| formula | symmetry | case | theory | remark | result |
|---|---|---|---|---|---|
| monoclinic HfO2 | P21/c | C on O's site next to C on O's site, charge +2, on the O site with 3 Hf at 2.04 to 2.14 Å, atom: C with 1 C at 1.25 Å and 3 Hf at 2.35 to 2.69 Å, part of the defect | PBEsol ΔSCF on r2SCAN geometries | such values missed their lab check | C 1s core-level binding energy shift relative to interstitial C in charge state +4 -7.55 eV |
| α-cristobalite SiO2(101) with 4.9 single silanols per nm² | - | C atom (in C4H12NOSi; bonded to 3 H and C; one of 2 alike) of the adsorbed product of the step O-SiH2(NEt2)* + N2O → O-SiH(NEt2)(OH)* + N2 (earlier: SiH2(NEt2)2 binds at O-H and loses NEt2 as HNEt2), coverage 0.61 per nm² | PBEsol ΔSCF on r2SCAN+rVV10 geometries | not checked against measurements; the product may have lower forms | core-level C 1s binding-energy shift (relative to C bonded to 3 H and C in gaseous SiH2(NEt2)2) 0.03 eV |
| bare Ru(0001) | - | C atom (in C4CrO4; bonded to O and Cr, and to Ru of the surface) of reacted Cr(CO)6 (split into C4CrO4 (on Ru) and 2 × CO (on Ru)), coverage 0.99 per nm² | RPBE ΔSCF on r2SCAN+rVV10 geometries | not checked against measurements; other products may be lower | C 1s BE shift (adsorbate-free surface WF added, ref. C bound to O and Cr in Cr(CO)6 gas) -3.36 eV |
| H-covered Si(100)-p(2×1) with all dimers doubly occupied (one H per dimer Si) | - | C atom (in C2H5O; bonded to 3 H and C) of reacted MeCHO (turned into C2H5O (with H from the slab, on Si)), surface concentration Γ = 0.85 nm⁻² | PBEsol ΔSCF on r2SCAN+rVV10 geometries | not checked against measurements; other products may be lower | core-level C 1s binding-energy shift (relative to C bonded to 3 H and C in gaseous MeCHO) -1.83 eV |
| clean (110)-oriented RuAl surface | - | C atom (bonded to H and 2 C, and to 2 Ru and Al of the surface; one of 3 alike) of intact adsorbed NiCp2, surface concentration Γ = 1.00 nm⁻² | RPBE ΔSCF on r2SCAN+rVV10 geometries | not checked against measurements; partly dissociated, with a bond stretched by over 18% | C 1s chemical shift from carbon bonded to 4 H in the free CH4 molecule, vacuum-referenced by adding the adsorbate-free surface's work function -1.48 eV |
| p(2×1)-O/Mo(110) (0.5 ML, threefold hollow) | - | C atom (bonded to F and 2 C; one of 2 alike) of intact adsorbed hexafluorobutadiene, surface concentration Γ = 0.89 nm⁻² | r2SCAN ΔSCF on r2SCAN+rVV10 geometries | not checked against measurements; a bond of the surface opens | core-level C 1s binding-energy shift (relative to C bonded to 2 C and F in gaseous C4F6, after adding the adsorbate-free surface's work function) -2.83 eV; initial-state part of the C 1s shift (relative to C bonded to 2 C and F in gaseous C4F6, after adding the adsorbate-free surface's work function) -0.16 eV; final-state (screening) part of the C 1s shift (relative to C bonded to 2 C and F in gaseous C4F6, after adding the adsorbate-free surface's work function) -2.67 eV |
| clean Ir(111) | - | C atom (in C2H6Si; bonded to 3 H and Si; one of 2 alike) of the adsorbed product of the step SiMe3* → SiMe2* + Me* (earlier: SiMe3(NMe2) dissociates at its bond to NMe2), surface concentration Γ = 0.98 nm⁻² | r2SCAN ΔSCF on r2SCAN+rVV10 geometries | not checked against measurements; the product may have lower forms | C 1s core-level shift vs. C bound to 3 H and Si in gas-phase DMATMS after adding the work function of the adsorbate-free surface -0.77 eV; ΔBE_initial(C 1s) vs. C bonded to 3 H and Si in Me3SiNMe2(g), with Φ of the adsorbate-free surface added 1.54 eV; final-state contribution to the C 1s core-level shift relative to C bonded to 3 H and Si in gas-phase SiMe3(NMe2) (work function of the adsorbate-free surface added) -2.31 eV |
| SiO2/4H-SiC (polar faces, model 4) | - | C atom (bonded to 3 Si at 1.80 Å; 0.0 Å from the defect's centre; 0.8 Å into the 4H-SiC from the interface at the C face (000-1) of 4H-SiC) at a C dangling bond (backed by three Si) (charge -1; 0.8 Å into the 4H-SiC from the interface at the C face (000-1) of 4H-SiC) in a stack | r2SCAN ΔSCF on HSE06 geometries | atoms' shifts narrowly missed their lab check; one small model of the interface | C 1s core-level shift relative to the mean binding energy inside defect-free 4H-SiC -1.84 eV |
| amorphous Al2O3 with 7.2 OH per nm² | - | C atom (in CH3O3S; bonded to 3 H and S) of reacted MeSO3H (split into CH3O3S (on Al) and H (on O)), coverage 0.90 per nm² | r2SCAN ΔSCF on r2SCAN+rVV10 geometries | not checked against measurements; one small patch, and a learned potential made the glass; the surface is metastable, as it has a lower form; other products may be lower | ΔEB(C 1s) relative to gas-phase MeSO3H (C bound to 3 H and S) -0.74 eV; initial-state part of the C 1s shift (relative to C bonded to 3 H and S in gaseous MeSO3H) 0.02 eV; final-state (screening) part of the C 1s shift (relative to C bonded to 3 H and S in gaseous MeSO3H) -0.76 eV |